Simulation summary

PET-OMAD-S (machine-learned potential) gives Pb₂SrSe₃ (Immm, No. 71) a bulk modulus of 46 GPa.